Calculated properties

According to GGA-PBEsol, CsKMg2As2 (P4mm) has an incompressibility of 22 GPa.
At the r²SCAN level, CuPbBi (F4̄3m) shows an incompressibility of 60 GPa.
At the GGA-PBEsol level, TiMo₂N (P4/nmm) shows an incompressibility of 263 GPa.
According to GGA-PBEsol, ordered Sc₀.₂₅In₀.₅Al₀.₂₅N (Amm2) has an incompressibility of 150 GPa.
According to GGA-PBEsol, In7PSb6 (I-4m2) has an incompressibility of 45 GPa.
According to GGA-PBEsol, In₃BN₂SbP (Cm) has an incompressibility of 87 GPa.
At the PET-OMAD-S (machine-learned potential) level, Mg₂Zn₄S₃Te₃ (P3m1) shows an incompressibility of 52 GPa.
At the SevenNet-l3i5 (machine-learned potential) level, Mn2GeSe4 (I-42m) (remark: doubtful: it relaxed to a cell whose proportions differ from the given one's by over 8%) shows an incompressibility of 34 GPa.
At the rigid-ion Morse (force field) level, Ba₃GeO₅ (P4̄3m) shows an incompressibility of 57 GPa.
At the GGA-PBEsol level, CaTiAu₂Ge (I4̄m2) shows an incompressibility of 97 GPa.
According to GGA-PBEsol, InGaSSe₂ (Cc) has an incompressibility of 28 GPa.
At the GGA-PBEsol level, W₃Cu₂ (I4/mmm) shows an incompressibility of 251 GPa.